DFT results

* CH3C(O)CHC(CH2)O on the (111) surface of rhodium precovered with 15.9 silicon atoms per nm², 1.57 nm² surface supercell: RPBE//rev-vdW-DF2 (remark: the same calculation in rev-vdW-DF2 missed its lab check on clean surfaces) formation energy E_f with respect to gaseous CH4, H2O and H2 6.71 eV
* CH2N on Al/Ir-terminated IrAl(110): RPBE//rev-vdW-DF2 (remark: the same calculation in rev-vdW-DF2 missed its lab check) formation energy E_f with respect to gaseous CH4, NH3 and H2 1.90 eV
* one F atom replacing one O atom in amorphous In-Ga oxide (In:Ga atomic ratio 3:1), relative to half a molecule each of F2 and O2, electron chemical potential at the CBM, O site originally bonded to In at 2.06, 2.07 and 2.10 Å: DD-PBE0 (remark: a learned potential made the glass; not checked against measurements; one site in one model) defect formation energy, q = +1 -1.20 eV, defect formation energy, q = -1 0.29 eV
* STHs (O-O peroxide defect, q = +2) in a-In-Ga-O (In/Ga = 1/2), on atoms within a few Å of an O site at the VBM, initial O–Ga bond lengths 1.84, 1.88 and 1.96 Å, E_F at the CBM, relative to the pristine film: HSE06 (remark: a learned potential made the glass; not checked against measurements, and a related check on crystals missed; one site in one model) defect formation energy, q = +2 3.95 eV